Calculated properties

| Crystal | Space group | Theory | Remark | Energy of mixing ΔE_mix (reference states: KRhSe2 and KRhS2, both in space group P-3m1) [meV atom⁻¹] |
|---|---|---|---|---|
| KRhSeS | No. 12 | rVV10 | doubtful: it includes the strain energy of another functional's geometry | 11.67 |
| K2Rh2SeS3 | No. 8 | RPA@r2SCAN | - | 2.894 |